Relaxed structures from a DFT study of Sn substituting for Al at the Σ3 (111)[1-10] symmetric tilt grain boundary in CsCl-type NiAl

They can include metastable forms and reference structures, such as a clean host or a free molecule. Learned potentials proposed many of the starting structures, and made any amorphous part.

A bicrystal and its third vector (Al63Ni64Sn), relaxed in r2SCAN:
128
Lattice="8.0999 0 0 4.05 7.0148 0 0 0 27.2168" pbc="T T T"
Al 1.019 0.589 0
Al 5.069 0.59 0
Al 3.045 4.095 0
Al 7.093 4.095 0
Ni 5.069 2.927 1.182
Ni 9.119 2.926 1.181
Ni 7.093 6.434 1.181
Ni 11.145 6.434 1.181
Al 3.044 1.758 1.757
Al 7.094 1.758 1.758
Al 5.069 5.265 1.758
Al 9.119 5.265 1.754
Ni 1.019 0.589 2.579
Ni 5.069 0.587 2.578
Ni 3.043 4.097 2.578
Ni 7.095 4.097 2.578
Al 5.069 2.927 3.523
Al 9.119 2.926 3.525
Al 7.093 6.435 3.525
Al 11.145 6.435 3.525
Ni 3.044 1.758 4.288
Ni 7.095 1.758 4.288
Ni 5.069 5.267 4.288
Ni 9.119 5.266 4.282
Al 1.019 0.589 5.115
Al 5.069 0.589 5.11
Al 3.044 4.097 5.11
Al 7.095 4.097 5.11
Ni 5.07 2.927 5.974
Ni 9.119 2.928 5.98
Ni 7.095 6.434 5.98
Ni 11.144 6.434 5.98
Al 3.044 1.758 6.776
Al 7.095 1.758 6.777
Al 5.069 5.266 6.776
Al 9.119 5.265 6.776
Ni 1.019 0.589 7.595
Ni 5.069 0.584 7.583
Ni 3.04 4.098 7.583
Ni 7.098 4.098 7.583
Al 5.069 2.927 8.437
Al 9.119 2.927 8.456
Al 7.094 6.434 8.456
Al 11.144 6.434 8.456
Ni 3.045 1.759 9.258
Ni 7.093 1.759 9.258
Ni 5.069 5.264 9.258
Ni 9.119 5.265 9.26
Al 5.069 0.582 10.041
Al 3.038 4.1 10.041
Al 7.1 4.1 10.041
Al 1.019 0.589 10.05
Ni 5.069 2.927 10.927
Ni 9.119 2.934 11.008
Ni 7.1 6.431 11.008
Ni 11.139 6.431 11.008
Al 3.023 1.746 11.758
Al 7.116 1.746 11.758
Al 5.069 5.291 11.758
Al 9.119 5.266 11.811
Ni 1.019 0.589 12.419
Ni 5.069 0.57 12.397
Ni 3.028 4.106 12.398
Ni 7.11 4.106 12.397
Sn 5.069 2.927 13.608
Al 9.119 2.925 13.608
Al 7.092 6.436 13.608
Al 11.147 6.436 13.608
Ni 1.019 0.589 14.797
Ni 5.069 0.571 14.819
Ni 3.028 4.106 14.819
Ni 7.11 4.106 14.819
Al 9.119 5.266 15.406
Al 3.022 1.746 15.459
Al 7.116 1.746 15.458
Al 5.069 5.291 15.459
Ni 9.119 2.934 16.209
Ni 7.1 6.432 16.209
Ni 11.139 6.432 16.209
Ni 5.069 2.927 16.289
Al 1.019 0.589 17.167
Al 5.069 0.582 17.175
Al 3.038 4.1 17.175
Al 7.1 4.1 17.175
Ni 3.045 1.759 17.959
Ni 7.092 1.759 17.958
Ni 5.069 5.264 17.959
Ni 9.119 5.265 17.956
Al 5.069 2.927 18.779
Al 9.119 2.927 18.76
Al 7.094 6.435 18.76
Al 11.144 6.435 18.76
Ni 1.019 0.589 19.622
Ni 5.069 0.585 19.633
Ni 3.04 4.098 19.633
Ni 7.098 4.098 19.633
Al 3.044 1.758 20.44
Al 7.095 1.758 20.44
Al 5.069 5.266 20.44
Al 9.119 5.266 20.441
Ni 5.069 2.927 21.243
Ni 9.119 2.928 21.237
Ni 7.095 6.434 21.237
Ni 11.144 6.434 21.237
Al 1.019 0.589 22.102
Al 5.069 0.589 22.106
Al 3.044 4.097 22.106
Al 7.095 4.097 22.106
Ni 3.044 1.758 22.928
Ni 7.095 1.758 22.928
Ni 5.069 5.267 22.928
Ni 9.119 5.266 22.935
Al 5.069 2.927 23.693
Al 9.119 2.926 23.692
Al 7.093 6.435 23.692
Al 11.145 6.435 23.692
Ni 1.019 0.589 24.638
Ni 5.069 0.587 24.639
Ni 3.043 4.097 24.639
Ni 7.095 4.097 24.639
Al 3.044 1.758 25.459
Al 7.094 1.758 25.459
Al 5.069 5.265 25.459
Al 9.119 5.265 25.463
Ni 5.069 2.927 26.035
Ni 9.119 2.926 26.035
Ni 7.093 6.434 26.035
Ni 11.145 6.434 26.035

A bicrystal and its third vector (Al31Ni32Sn), relaxed in r2SCAN:
64
Lattice="4.05 0 -0.0001 0 7.0148 0.0004 -0.0004 0.0014 27.3046" pbc="T T T"
Al 1.015 0.589 0
Al 3.04 4.095 0
Ni 1.015 2.925 1.182
Ni 3.04 6.433 1.182
Al 3.04 1.757 1.759
Al 1.015 5.264 1.755
Ni 1.015 0.587 2.579
Ni 3.04 4.097 2.578
Al 1.016 2.926 3.524
Al 3.041 6.435 3.526
Ni 3.041 1.756 4.288
Ni 1.016 5.266 4.282
Al 1.016 0.589 5.114
Al 3.041 4.096 5.109
Ni 1.016 2.929 5.977
Ni 3.041 6.434 5.981
Al 3.041 1.757 6.773
Al 1.016 5.266 6.771
Ni 1.016 0.584 7.594
Ni 3.041 4.101 7.581
Al 1.016 2.927 8.443
Al 3.041 6.435 8.462
Ni 3.041 1.76 9.246
Ni 1.017 5.263 9.244
Al 3.042 4.104 10.043
Al 1.017 0.579 10.053
Ni 1.017 2.931 10.947
Ni 3.042 6.427 11.035
Al 3.042 1.735 11.72
Al 1.017 5.286 11.761
Ni 1.017 0.57 12.434
Ni 3.042 4.114 12.41
Sn 1.017 2.926 13.653
Al 3.042 6.434 13.653
Ni 1.017 0.57 14.871
Ni 3.042 4.115 14.895
Al 1.017 5.287 15.544
Al 3.042 1.736 15.585
Ni 3.042 6.428 16.27
Ni 1.017 2.932 16.358
Al 1.016 0.581 17.252
Al 3.041 4.105 17.262
Ni 3.041 1.762 18.06
Ni 1.016 5.265 18.061
Al 3.041 6.437 18.844
Al 1.016 2.929 18.863
Ni 1.016 0.586 19.711
Ni 3.041 4.103 19.724
Al 3.041 1.759 20.533
Al 1.016 5.268 20.534
Ni 1.016 2.93 21.329
Ni 3.041 6.436 21.324
Al 1.016 0.591 22.192
Al 3.041 4.098 22.196
Ni 3.041 1.758 23.018
Ni 1.016 5.268 23.024
Al 1.015 2.928 23.781
Al 3.04 6.438 23.78
Ni 1.015 0.59 24.727
Ni 3.04 4.1 24.728
Al 3.04 1.76 25.546
Al 1.015 5.267 25.55
Ni 1.015 2.928 26.123
Ni 3.04 6.436 26.124

A bicrystal and its third vector (Al15Ni16Sn), relaxed in r2SCAN:
{"group": "Amm2", "cell": {"a": 27.489, "b": 4.05, "c": 7.015}, "sites": [["Al", "2b", 0.5, 0, 0.1671], ["Al", "4c", 0.0746, 0, 0.5005], ["Al", "4c", 0.1341, 0, 0.1671], ["Al", "4c", 0.1922, 0, 0.8338], ["Al", "4c", 0.254, 0, 0.5004], ["Al", "4c", 0.3141, 0, 0.1671], ["Al", "4c", 0.3717, 0, 0.8338], ["Al", "4c", 0.436, 0, 0.5004], ["Ni", "4c", 0.0467, 0, 0.1671], ["Ni", "4c", 0.0998, 0, 0.8338], ["Ni", "4c", 0.1645, 0, 0.5004], ["Ni", "4c", 0.2239, 0, 0.1671], ["Ni", "4c", 0.2823, 0, 0.8338], ["Ni", "4c", 0.3443, 0, 0.5005], ["Ni", "4c", 0.4063, 0, 0.1671], ["Ni", "4c", 0.457, 0, 0.8338], ["Sn", "2a", 0, 0, 0.8338]]}
